We ran rev-vdW-DF2 on the splitting of surface-bound C2H6 into 2 surface-bound CH3 fragments on silicon-terminated CoSi2(111) (remark: this method missed its lab check; only an estimate, as no saddle converged) and found that its barrier height from the adsorbed reactant to the transition state is 2.34 eV and its E_a,app (from the gas-phase reactant) is 2.14 eV.